Computed values

| Crystal | Space group | Case | Functional | N(E) within ~0.2 eV of E_F [states/eV per atom] |
|---|---|---|---|---|
| HfZrNbN3 | Imm2 | +2.25% biaxial strain in the (100) plane | WC | 0.371 |